Calculated properties

[DFT (PBE)] monoclinic MoWN (P2/m), (110) face, 4.9 Å thin film (remark: doubtful): density of states within about 0.2 eV of the Fermi level = 0.494 states/eV per atom